MoIrPt (I4mm) by PET-OMAD-S (machine-learned potential) => minimum optical phonon frequency ω_min at the Γ point (imaginary modes negative) 103.3 cm-1
BaAl2Te4 (P4/nbm, tetragonal) by DFT-PBEsol => formation enthalpy -0.86 eV/atom
HfTiCoNi (Amm2, orthorhombic), on the lattice of HfZrCoNi by DFT-r2SCAN => mean nearest-neighbor separation 2.619 Å, mean distance d_avg of the 7 nearest atoms from the Ti site 2.662 Å
Cs2Pd2PtSe4 (Fmmm, orthorhombic), +1.5% biaxial strain in the (010) plane by MACE-MPA-0 (machine-learned potential) => strain energy per atom 0.985 meV atom⁻¹, mean in-plane stress σ∥ (positive = tensile) 0.338 GPa
MgCd3S4 (R3m), -3% biaxial strain in the (10-10) plane by HISS => minimum optical phonon frequency ω_min at the Γ point (imaginary modes negative) 33.63 cm-1
hexagonal WC, -3% biaxial strain in the (11-20) plane by OFR2 => calculated Eg 0.00 eV; vs lab value: unstrained WC (P-6m2): band gap = 0 eV (a metal, no gap)
Ru2Al3 (I4/mmm, tetragonal), +2% uniaxial strain along [100] by r2SCAN-L => V/N 13.7 A^3/atom
TiNb3C2P2 (P3m1, trigonal) by DFT (LDA) => density of states within about 0.2 eV of the Fermi energy 0.270 states/eV per atom